formula, symmetry, functional, remark, energy relative to the R-3m structure [meV/atom]
NiTe2, Cmcm, HSE12s, doubtful: it includes the strain energy of another functional's geometry, 29.19
Hf4Mo, C2/m, vdW-DF-cx, doubtful: it includes the strain energy of another functional's geometry, 16.12
PdSe, "P6₃mc, hexagonal", PET-OMat-S (machine-learned potential), doubtful: it includes the strain energy of another functional's geometry, 101.1
ZrTe2, Pa-3, MACE-MPA-0 (machine-learned potential), doubtful: it includes the strain energy of another functional's geometry, 281.8